Simulation summary

crystal	symmetry	system	theory	remark	result
AlN	P63mc	primary N recoil, WZ, 4 bonds to Al, 192-atom cell, 0 K, knock-on ≈3° off [10-10], 59° from head-on with a bonded atom, impact parameter b = 0.5 Å to Al 3.6 Å ahead, E_PKA = 15.7 eV, single run	RPBE on r²SCAN geometries	not checked against measurements	potential energy over the perfect crystal's (at the trajectory's highest frame) 12.90 eV
Si3N4	-	recoiling N atom, β-Si3N4 structure, on a threefold axis, bonded to 3 Si, 182-atom cell at 0 K, kicked about 3° off the line of one of its bonds, away from that neighbour, 58° from pointing at a bonded neighbour, 92° from the c axis, on a line that passes 1.2 Å from the N atom 2.5 Å ahead, one trajectory after a recoil of 17.2 eV	r²SCAN molecular dynamics	-	potential energy over the perfect crystal's (at 26.35 fs) 11.93 eV; potential energy over the perfect crystal's (at 38.96 fs) 13.79 eV; potential energy over the perfect crystal's (at 59.05 fs) 14.50 eV; potential energy over the perfect crystal's (at 89.37 fs) 12.19 eV; potential energy over the perfect crystal's (at 131.22 fs) 12.03 eV; potential energy over the perfect crystal's (at 194.38 fs) 11.80 eV